First-principles data

* Ce3GaN (Pm-3m): PBEsol formation energy -0.80 eV per atom
* Sr2Ag (I4/mmm): PBEsol formation energy -0.16 eV per atom
* Cu₂CoHfSe₄ (I4̄2m): r2SCAN (remark: doubtful: it includes the strain energy of another functional's geometry) formation energy -0.60 eV per atom
* VNiPt₂ (P4/mmm): PBEsol formation energy -0.41 eV per atom
* In₃Sb₂ (P3̄m1): r2SCAN+SOC formation energy -0.05 eV per atom
* SrGaP (P4/nmm): vdW-DF-cx (remark: doubtful: it includes the strain energy of another functional's geometry) formation energy -0.78 eV per atom
* BaMg3 (P63/mmc): PET-OMAD-S (machine-learned potential) formation energy 0.00 eV per atom
* TaZr2Ge6 (C222): HSE06 (remark: doubtful: it includes the strain energy of another functional's geometry) formation energy -0.48 eV per atom